Simulation summary

Compound; Space group; Case; Method; Change in volume [%]
rhombohedral K₂BaSnI₆; R3; under an applied pressure of 1 GPa; HSE06; -6.327